Simulation summary

PBEsol (partly with r2SCAN force constants) + T-matrix and Boltzmann transport run on GaInZnO₄ (#160), indium-site niobium, ordered model, q = +2, n_def = 1×10²⁰ cm⁻³, without phonon-carrier scattering (remark: the same calculation in r2SCAN missed its lab check on dopants that give free carriers; the defect's scattering is probably a little low; the change in the bonds probably reaches beyond the atoms calculated; the real, disordered material conducts heat much less well) finished: average inverse relaxation time for phonon-defect scattering at 1 THz = 0.50 ns⁻¹, average inverse relaxation time for phonon-defect scattering at 1.5 THz = 3.8 ns⁻¹, average inverse relaxation time for phonon-defect scattering at 2 THz = 60 ns⁻¹
r2SCAN + T-matrix and Boltzmann transport run on MgO, aluminum at an interstitial site, defects of charge +1 at 1 × 10²⁰ cm⁻³, no scattering by free electrons or holes (remark: this method missed its lab check on dopants that give free carriers; the defect's scattering is probably a little low) finished: average inverse relaxation time for phonon-defect scattering at 2 THz = 11 ns⁻¹, average inverse relaxation time for phonon-defect scattering at 3 THz = 110 ns⁻¹, average inverse relaxation time for phonon-defect scattering at 4 THz = 380 ns⁻¹, average inverse relaxation time for phonon-defect scattering at 6 THz = 300 ns⁻¹, average inverse relaxation time for phonon-defect scattering at 8 THz = 320 ns⁻¹, average inverse relaxation time for phonon-defect scattering at 12 THz = 320 ns⁻¹
HSE06 (partly with r2SCAN force constants) + T-matrix and Boltzmann transport run on beta-Ga₂O₃, aluminum at an interstitial site, defects of charge +3 at 1 × 10²⁰ cm⁻³, no scattering by free electrons or holes (remark: the same calculation in r2SCAN missed its lab check on dopants that give free carriers; the defect's scattering is probably a little low; the longest shear waves are probably too slow) finished: average inverse relaxation time for phonon-defect scattering at 1 THz = 2.9 ns⁻¹
HSE06 (partly with r2SCAN force constants) + T-matrix and Boltzmann transport run on diamond (C), cobalt on a lattice site, charge state -2, 3 unpaired electrons, free-carrier scattering neglected, defect concentration 1 × 10²⁰ cm⁻³ (remark: the same calculation in r2SCAN missed its lab check on dopants that give free carriers; leaves out scattering by the defect's spin or reorientation; from a small supercell, whose images affect the defect strongly) finished: average inverse relaxation time for phonon-defect scattering at 4 THz = 1.2 ns⁻¹, average inverse relaxation time for phonon-defect scattering at 6 THz = 15 ns⁻¹, average inverse relaxation time for phonon-defect scattering at 8 THz = 550 ns⁻¹, average inverse relaxation time for phonon-defect scattering at 12 THz = 81 ns⁻¹, average inverse relaxation time for phonon-defect scattering at 16 THz = 130 ns⁻¹, average inverse relaxation time for phonon-defect scattering at 24 THz = 120 ns⁻¹
PBEsol (partly with r2SCAN force constants) + T-matrix and Boltzmann transport run on GaP, gallium-site chromium, charge state -1, 4 unpaired electrons, free-carrier scattering neglected, defect concentration 1 × 10²⁰ cm⁻³ (remark: the same calculation in r2SCAN missed its lab check on dopants that give free carriers; the defect's scattering is probably a little low; leaves out scattering by the defect's spin or reorientation; rough, as its electronic state depends on the k-points; sensitive to a small gap between the defect's levels) finished: average inverse relaxation time for phonon-defect scattering at 0.5 THz = 3.6 ns⁻¹, average inverse relaxation time for phonon-defect scattering at 1 THz = 470 ns⁻¹, average inverse relaxation time for phonon-defect scattering at 1.5 THz = 110 ns⁻¹, average inverse relaxation time for phonon-defect scattering at 2 THz = 100 ns⁻¹, average inverse relaxation time for phonon-defect scattering at 3 THz = 66 ns⁻¹
r2SCAN + T-matrix and Boltzmann transport run on zinc-blende SiC, carbon-site indium, charge state +1, 2 unpaired electrons, free-carrier scattering neglected, defect concentration 1 × 10²⁰ cm⁻³ (remark: this method missed its lab check on dopants that give free carriers; the defect's scattering is probably a little low; leaves out scattering by the defect's spin or reorientation; rough, as its electronic state depends on the k-points) finished: average inverse relaxation time for phonon-defect scattering at 2 THz = 5.3 ns⁻¹, average inverse relaxation time for phonon-defect scattering at 3 THz = 660 ns⁻¹, average inverse relaxation time for phonon-defect scattering at 4 THz = 170 ns⁻¹, average inverse relaxation time for phonon-defect scattering at 6 THz = 270 ns⁻¹, average inverse relaxation time for phonon-defect scattering at 8 THz = 220 ns⁻¹, average inverse relaxation time for phonon-defect scattering at 12 THz = 160 ns⁻¹
PBEsol (partly with r2SCAN force constants) + T-matrix and Boltzmann transport run on ZnO, zinc-site palladium, charge state +1, 3 unpaired electrons, free-carrier scattering neglected, defect concentration 1 × 10²⁰ cm⁻³ (remark: the same calculation in r2SCAN missed its lab check on dopants that give free carriers; the defect's scattering is probably a little low; leaves out scattering by the defect's spin or reorientation; the longest shear waves are probably too slow) finished: average inverse relaxation time for phonon-defect scattering at 0.5 THz = 0.041 ns⁻¹, average inverse relaxation time for phonon-defect scattering at 1 THz = 0.95 ns⁻¹
r2SCAN + T-matrix and Boltzmann transport run on GaSb, antimony-site oxygen, off-centre O configuration, q = -1, n_def = 1 × 10^20 cm^-3, phonon–electron scattering omitted (remark: this method missed its lab check on dopants that give free carriers; the defect's scattering is probably a little low) finished: average inverse relaxation time for phonon-defect scattering at 0.5 THz = 0.43 ns⁻¹, average inverse relaxation time for phonon-defect scattering at 1 THz = 11 ns⁻¹, average inverse relaxation time for phonon-defect scattering at 1.5 THz = 61 ns⁻¹, average inverse relaxation time for phonon-defect scattering at 2 THz = 110 ns⁻¹, average inverse relaxation time for phonon-defect scattering at 3 THz = 44 ns⁻¹
PBEsol (partly with r2SCAN force constants) + T-matrix and Boltzmann transport run on InAs, zinc at an interstitial site, defects of charge +2 at 1 × 10²⁰ cm⁻³, no scattering by free electrons or holes (remark: the same calculation in r2SCAN missed its lab check on dopants that give free carriers; the defect's scattering is probably a little low; the host's gap nearly or wholly closes in this functional) finished: average inverse relaxation time for phonon-defect scattering at 0.5 THz = 0.076 ns⁻¹, average inverse relaxation time for phonon-defect scattering at 1 THz = 14 ns⁻¹, average inverse relaxation time for phonon-defect scattering at 1.5 THz = 61 ns⁻¹, average inverse relaxation time for phonon-defect scattering at 2 THz = 44 ns⁻¹
HSE06 (partly with r2SCAN force constants) + T-matrix and Boltzmann transport run on GaN, gallium-site copper, neutral charge state, spin moment 2 μB, defect density 1×10²⁰ cm⁻³ (remark: the same calculation in r2SCAN missed its lab check; leaves out scattering by the defect's spin or reorientation; rough, as its electronic state depends on the k-points) finished: average inverse relaxation time for phonon-defect scattering at 1 THz = 0.27 ns⁻¹, average inverse relaxation time for phonon-defect scattering at 1.5 THz = 1.5 ns⁻¹, average inverse relaxation time for phonon-defect scattering at 2 THz = 5.5 ns⁻¹, average inverse relaxation time for phonon-defect scattering at 3 THz = 43 ns⁻¹, average inverse relaxation time for phonon-defect scattering at 4 THz = 64 ns⁻¹, average inverse relaxation time for phonon-defect scattering at 6 THz = 40 ns⁻¹
PBEsol (partly with r2SCAN force constants) + T-matrix and Boltzmann transport run on GaAs, arsenic-site tin, charge state +1, 2 unpaired electrons, free-carrier scattering neglected, defect concentration 1 × 10²⁰ cm⁻³ (remark: the same calculation in r2SCAN missed its lab check on dopants that give free carriers; the defect's scattering is probably a little low; leaves out scattering by the defect's spin or reorientation; rough, as its electronic state depends on the k-points) finished: average inverse relaxation time for phonon-defect scattering at 0.5 THz = 0.077 ns⁻¹, average inverse relaxation time for phonon-defect scattering at 1 THz = 1.8 ns⁻¹, average inverse relaxation time for phonon-defect scattering at 1.5 THz = 40 ns⁻¹, average inverse relaxation time for phonon-defect scattering at 2 THz = 81 ns⁻¹, average inverse relaxation time for phonon-defect scattering at 3 THz = 71 ns⁻¹, average inverse relaxation time for phonon-defect scattering at 4 THz = 16 ns⁻¹
HSE06 (partly with r2SCAN force constants) + T-matrix and Boltzmann transport run on AlN, aluminum-site tungsten, net charge +2, 1 unpaired e⁻, 1E20 defects/cc, free-carrier scattering omitted (remark: the same calculation in r2SCAN missed its lab check on dopants that give free carriers; the defect's scattering is probably a little low; leaves out scattering by the defect's spin or reorientation; from a small supercell, whose images affect the defect strongly; the force constants are rough) finished: average inverse relaxation time for phonon-defect scattering at 2 THz = 25 ns⁻¹, average inverse relaxation time for phonon-defect scattering at 3 THz = 400 ns⁻¹, average inverse relaxation time for phonon-defect scattering at 4 THz = 250 ns⁻¹, average inverse relaxation time for phonon-defect scattering at 6 THz = 120 ns⁻¹, average inverse relaxation time for phonon-defect scattering at 8 THz = 120 ns⁻¹, average inverse relaxation time for phonon-defect scattering at 12 THz = 160 ns⁻¹
r2SCAN + T-matrix and Boltzmann transport run on zinc-blende GeSi (F-43m), S on Ge's site, ordered model, neutral, 1e20 defects/cm³ (remark: this method missed its lab check; rough, as its electronic state depends on the k-points; the real, disordered material conducts heat much less well; rough, as a distortion around the defect is nearly unstable; sensitive to a small gap between the defect's levels) finished: average inverse relaxation time for phonon-defect scattering at 0.5 THz = 1.8 ns⁻¹, average inverse relaxation time for phonon-defect scattering at 1 THz = 94 ns⁻¹, average inverse relaxation time for phonon-defect scattering at 1.5 THz = 480 ns⁻¹, average inverse relaxation time for phonon-defect scattering at 2 THz = 140 ns⁻¹, average inverse relaxation time for phonon-defect scattering at 3 THz = 91 ns⁻¹, average inverse relaxation time for phonon-defect scattering at 4 THz = 85 ns⁻¹
PBEsol (partly with r2SCAN force constants) + T-matrix and Boltzmann transport run on BN (#216), nitrogen-site chlorine, charge q = 0, n_def = 1×10²⁰ cm⁻³ (remark: the same calculation in r2SCAN missed its lab check; from a small supercell, whose images affect the defect strongly) finished: average inverse relaxation time for phonon-defect scattering at 3 THz = 0.31 ns⁻¹, average inverse relaxation time for phonon-defect scattering at 4 THz = 1.1 ns⁻¹, average inverse relaxation time for phonon-defect scattering at 6 THz = 7.6 ns⁻¹, average inverse relaxation time for phonon-defect scattering at 8 THz = 44 ns⁻¹, average inverse relaxation time for phonon-defect scattering at 12 THz = 300 ns⁻¹, average inverse relaxation time for phonon-defect scattering at 16 THz = 180 ns⁻¹
r2SCAN + T-matrix and Boltzmann transport run on ZnSe, zinc-site indium, defects of charge +1 at 1 × 10²⁰ cm⁻³, no scattering by free electrons or holes (remark: this method missed its lab check on dopants that give free carriers; the defect's scattering is probably a little low) finished: average inverse relaxation time for phonon-defect scattering at 0.5 THz = 0.019 ns⁻¹, average inverse relaxation time for phonon-defect scattering at 1 THz = 0.56 ns⁻¹, average inverse relaxation time for phonon-defect scattering at 1.5 THz = 9.7 ns⁻¹, average inverse relaxation time for phonon-defect scattering at 2 THz = 34 ns⁻¹, average inverse relaxation time for phonon-defect scattering at 3 THz = 12 ns⁻¹